Calculated properties

[DFT (r2SCAN)] BiIS (010) (Pnma, orthorhombic), t_film = 4.2 Å: ionization energy = 6.6 eV; vs measured: BiIS (Pnma): ionisation energy 6.1 eV (approximate, BiOI contamination on sample surface)
[DFT (LDA)] GeO4Sn (100) (Cmmm, orthorhombic), t_film = 6.5 Å: ionization energy = 8.6 eV
[PBE+D3(BJ)] tellurantimony (Sb2Te3), freestanding sheet, 1-layer-thick film: ionization energy = 4.9 eV
[DFT-PBEsol] B4N3P (Cm), (010) surface, 6.5 Å film: ionization energy = 5.1 eV